DFT results

## amorphous In-Ga-Zn oxide (In:Ga:Zn = 3:1:1), O atom (bonded to 2 In, 1 Ga and 1 Zn; 2.48 Å from the defect) at interstitial H (charge -1; as H on metal; nearest metals In at 1.8 Å, Zn at 1.9 Å, Ga at 2.7 Å, In at 2.9 Å and In at 3.3 Å)
r2SCAN results
remark: not checked against measurements; a learned potential made the glass; usually not the lowest form at this charge; without the cell's charged background, about 0.2 eV higher per unit of positive charge; with the core hole its sign may differ
initial-state O 1s binding energy relative to the average for oxygen in the defect-free film: 0.33 eV
initial-state ΔBE(O 1s) vs. the same atom without the defect: 0.02 eV

## amorphous InGaZnO4 cooled from the melt at 270 K/ps, O atom (neighbours Ga at 1.88 Å (which has 5 O), Ga at 1.92 Å (5 O), In at 2.29 Å (6 O); 2.6 Å from the defect) at interstitial H (charge -1; as H on metal; nearest metals Ga at 1.6 Å, Zn at 2.5 Å, Zn at 2.8 Å, Ga at 3.1 Å and Ga at 3.2 Å)
r2SCAN results
remark: not checked against measurements; a learned potential made the glass; usually not the lowest form at this charge; without the cell's charged background, about 0.2 eV higher per unit of positive charge; with the core hole its sign may differ
initial-state O 1s binding energy relative to the average for oxygen in the defect-free film: -0.06 eV
initial-state ΔBE(O 1s) vs. the same atom without the defect: -0.56 eV

## amorphous multicomponent oxide with In, Ga and Zn cations in a mole ratio of 3:1:2, O atom (of a hydroxyl; neighbours In at 2.27 Å (which has 6 O), In at 2.30 Å (5 O), In at 2.32 Å (6 O); H at 0.977 Å; 0.98 Å from the defect) at interstitial H (charge -1; as a hydroxyl; nearest metals In at 2.3 Å, In at 2.4 Å, In at 2.4 Å, In at 2.8 Å and In at 2.9 Å)
r2SCAN results
remark: not checked against measurements; a learned potential made the glass; it may ionize in a larger cell; metals trap two of the electrons, and in HSE06 such forms are almost never as stable as charge +1; without the cell's charged background, about 0.2 eV higher per unit of positive charge; with the core hole its sign may differ
initial-state O 1s binding energy relative to the average for oxygen in the defect-free film: 0.83 eV
initial-state ΔBE(O 1s) vs. the same atom without the defect: 1.08 eV

## amorphous In-Ga-Zn oxide (In:Ga:Zn = 2:1:2), O atom (bonded to 2 In and 1 Ga; 2.77 Å from the defect) at interstitial H (charge -1; as a hydroxyl; nearest metals In at 2.6 Å, In at 2.6 Å, Zn at 2.7 Å, Zn at 2.8 Å and Zn at 3.0 Å)
r2SCAN results
remark: not checked against measurements; a learned potential made the glass; it may ionize in a larger cell; metals trap two of the electrons, and in HSE06 such forms are almost never as stable as charge +1; includes a lasting rearrangement of the glass; without the cell's charged background, about 0.2 eV higher per unit of positive charge; with the core hole its sign may differ
initial-state O 1s binding energy relative to the average for oxygen in the defect-free film: -0.41 eV
initial-state ΔBE(O 1s) vs. the same atom without the defect: 0.09 eV

## amorphous multicomponent oxide with In, Ga and Zn cations in a mole ratio of 5:1:6, O atom (bonded to 1 In and 3 Zn; 3.93 Å from the defect) at an O vacancy (charge 0; the missing O was bonded to 2 In and 2 Zn; nearest metals In at 1.4 Å, Zn at 2.2 Å, Zn at 2.6 Å, Zn at 2.6 Å and In at 2.7 Å)
r2SCAN results
remark: not checked against measurements; a learned potential made the glass; with the core hole its sign may differ
initial-state O 1s binding energy relative to the average for oxygen in the defect-free film: 0.26 eV
initial-state ΔBE(O 1s) vs. the same atom without the defect: 0.10 eV

## amorphous multicomponent oxide with In, Ga and Zn cations in a mole ratio of 1:1:4, O atom (bonded to 1 In, 1 Ga and 1 Zn; 2.57 Å from the defect) at interstitial H (charge -1; as H on metal; nearest metals Ga at 1.6 Å, In at 2.2 Å, Zn at 2.5 Å, In at 3.4 Å and Ga at 3.5 Å)
r2SCAN results
remark: not checked against measurements; a learned potential made the glass; usually not the lowest form at this charge; includes a lasting rearrangement of the glass; without the cell's charged background, about 0.2 eV higher per unit of positive charge; with the core hole its sign may differ
initial-state O 1s binding energy relative to the average for oxygen in the defect-free film: 0.09 eV
initial-state ΔBE(O 1s) vs. the same atom without the defect: -0.16 eV

## amorphous multicomponent oxide with In, Ga and Zn cations in a mole ratio of 4:2:3, O atom (bonded to 2 In and 2 Ga; 2.92 Å from the defect) at an O vacancy (charge +2; the missing O was bonded to 2 In and 2 Ga; nearest metals Ga at 2.3 Å, In at 2.3 Å, Ga at 2.6 Å, In at 2.6 Å and In at 3.4 Å)
r2SCAN results
remark: not checked against measurements; a learned potential made the glass; without the cell's charged background, about 0.2 eV higher per unit of positive charge; with the core hole its sign may differ
initial-state O 1s binding energy relative to the average for oxygen in the defect-free film: 0.30 eV
initial-state ΔBE(O 1s) vs. the same atom without the defect: 0.11 eV

## amorphous multicomponent oxide with In, Ga and Zn cations in a mole ratio of 1:3:2, O atom (bonded to 1 In and 2 Ga; 2.94 Å from the defect) at an O vacancy holding two H (charge 0; as two H on metals; the missing O was bonded to 2 In, 1 Ga and 1 Zn; nearest metals In at 1.6 Å, Ga at 1.8 Å, Zn at 2.7 Å, In at 3.3 Å and Ga at 3.8 Å)
r2SCAN results
remark: not checked against measurements; a learned potential made the glass; the structure isn't a minimum in HSE06; includes a lasting rearrangement of the glass; with the core hole its sign may differ
initial-state O 1s binding energy relative to the average for oxygen in the defect-free film: 0.20 eV
initial-state ΔBE(O 1s) vs. the same atom without the defect: 0.03 eV

## amorphous multicomponent oxide with In, Ga and Zn cations in a mole ratio of 1:3:6, O atom (bonded to 1 In, 1 Ga and 2 Zn; 3.41 Å from the defect) at interstitial H (charge -1; as a hydroxyl; nearest metals Zn at 2.4 Å, Zn at 2.4 Å, Zn at 2.6 Å, Ga at 2.7 Å and Ga at 2.8 Å)
r2SCAN results
remark: not checked against measurements; a learned potential made the glass; metals trap two of the electrons, and in HSE06 such forms are almost never as stable as charge +1; includes a lasting rearrangement of the glass; without the cell's charged background, about 0.2 eV higher per unit of positive charge; with the core hole its sign may differ
initial-state O 1s binding energy relative to the average for oxygen in the defect-free film: 0.01 eV
initial-state ΔBE(O 1s) vs. the same atom without the defect: -0.20 eV

## amorphous Ga-Zn mixed oxide with a molar Ga-to-Zn ratio of 1:1, O atom (bonded to 2 Ga and 1 Zn; 2.93 Å from the defect) at an O vacancy (charge 0; the missing O was bonded to 2 Ga and 2 Zn; nearest metals Ga at 1.4 Å, Ga at 1.6 Å, Zn at 2.3 Å, Zn at 2.8 Å and Zn at 2.9 Å)
r2SCAN results
remark: not checked against measurements; a learned potential made the glass; with the core hole its sign may differ
initial-state O 1s binding energy relative to the average for oxygen in the defect-free film: -0.22 eV
initial-state ΔBE(O 1s) vs. the same atom without the defect: -0.23 eV

## amorphous In-Ga mixed oxide with a molar In-to-Ga ratio of 3:1, O atom (bonded to 3 In and 1 Ga; 2.71 Å from the defect) at an O vacancy holding two H (charge 0; as two H on metals; the missing O was bonded to 3 In; nearest metals In at 1.9 Å, In at 2.1 Å, In at 2.1 Å, In at 3.7 Å and In at 3.7 Å)
r2SCAN results
remark: not checked against measurements; a learned potential made the glass; with the core hole its sign may differ
initial-state O 1s binding energy relative to the average for oxygen in the defect-free film: 0.14 eV
initial-state ΔBE(O 1s) vs. the same atom without the defect: -0.01 eV

## amorphous multicomponent oxide with In, Ga and Zn cations in a mole ratio of 2:1:1, O atom (bonded to 2 In and 1 Ga; 2.93 Å from the defect) at interstitial H (charge -1; as H on metal; nearest metals Ga at 1.7 Å, Ga at 1.7 Å, Ga at 2.8 Å, Ga at 3.1 Å and Zn at 3.3 Å)
r2SCAN results
remark: not checked against measurements; a learned potential made the glass; usually not the lowest form at this charge; without the cell's charged background, about 0.2 eV higher per unit of positive charge; with the core hole its sign may differ
initial-state O 1s binding energy relative to the average for oxygen in the defect-free film: -0.35 eV
initial-state ΔBE(O 1s) vs. the same atom without the defect: -0.03 eV